Simulation summary

* Sc$_{2}$AlN$_{3}$ (P$\bar{3}$m1, no. 164), +1.6% (0001) biaxial strain: r²SCAN strain energy per atom 8.469 meV atom⁻¹, mean in-plane stress σ$_{∥}$ (positive = tensile) 8.302 GPa
* chalcopyrite cadmium silicon arsenide, sheared by +4.5% between the [110] and [001] axes: r2SCAN+rVV10 strain energy per atom 7.096 meV atom⁻¹, shear stress 2.129 GPa
* ordered Ba$_{0.5}$Sr$_{0.5}$Te (P4/mmm, no. 123), -2% uniaxial deformation along [001]: PET-OMat-S (machine-learned potential) strain energy per atom 3.876 meV atom⁻¹, σ$_{uniaxial}$ (tensile > 0) -1.555 GPa
* MgGeN2 (R3m), +0.5% uniaxial strain along [0001]: TPSS strain energy per atom -0.154 meV atom⁻¹, σ$_{uniaxial}$ (tensile > 0) 1.428 GPa
* Al₂GaInP₄ (P4̄2m, #111), +2.4% [001] uniaxial strain, lateral dimensions fixed: GGA-PBEsol strain energy per atom 4.414 meV atom⁻¹, σ$_{uniaxial}$ (tensile > 0) 2.741 GPa
* hexagonal delafossite ScCuO$_{2}$, ε = +2% along [0001], all other strain components zero: r²SCAN (remark: doubtful: two programs disagree under PBEsol) strain energy per atom 6.052 meV atom⁻¹
* Zn$_{2}$CdHgS$_{3}$Se (Amm2, no. 38), +1.5% (100) biaxial strain: PET-OMat-S (machine-learned potential) strain energy per atom 3.487 meV atom⁻¹, mean in-plane stress σ$_{∥}$ (positive = tensile) 1.510 GPa
* ordered AlP$_{0.5}$Sb$_{0.5}$ (R3m, no. 160), +0.75% uniaxial deformation along [0001]: optB88-vdW strain energy per atom 0.506 meV atom⁻¹, σ$_{uniaxial}$ (tensile > 0) 0.872 GPa
* ordered Mo$_{0.75}$W$_{0.25}$O$_{3}$ (Cm, no. 8), +2.4% (001) biaxial strain, out-of-plane dimension fixed: r2SCAN+SOC strain energy per atom 12.95 meV atom⁻¹, mean in-plane stress σ$_{∥}$ (positive = tensile) 5.534 GPa
* InAlPAs (R3m), +1% biaxial strain in the (0001) plane, other dimensions held: MS2 strain energy per atom 2.632 meV atom⁻¹, mean in-plane stress σ$_{∥}$ (positive = tensile) 1.721 GPa
* CdZn$_{2}$SSe$_{2}$ (Cm, no. 8), +2% uniaxial deformation along [100]: GGA-PBEsol strain energy per atom 2.387 meV atom⁻¹, σ$_{uniaxial}$ (tensile > 0) 1.678 GPa
* PtIr$_{2}$Cu$_{3}$ (P$\bar{6}$m2, no. 187), +0.75% (0001) biaxial strain: MACE-MPA-0 (machine-learned potential) strain energy per atom 2.189 meV atom⁻¹, mean in-plane stress σ$_{∥}$ (positive = tensile) 3.384 GPa